{"compound": "silicon vacancy close to the Si(111)/SiO2 interface", "system": "Si side of interface 2, 1.5 Å in, site bound to 4 Si", "method": "HSE06", "remark": "one site in one model; the defect moves or rebonds away from this site", "total spin magnetisation in charge state +1 [μB]": 1, "minimum Si–Si distance across the vacancy (q = +1) [angstrom]": 3.15, "largest local magnetic moment by Hirshfeld analysis, on Si, charge state +1 [μB]": 0.56}
{"compound": "1L SiGeSeTe (SnS-type, top Si/Te, bottom Ge/Se)", "system": "relaxed from a polar start", "method": "LDA", "remark": "not checked against measurements; another form is lower than the polar one", "energy of the valence band top measured from the vacuum level above [eV]": -3.982, "conduction band edge with respect to the vacuum level above the slab [eV]": -3.779}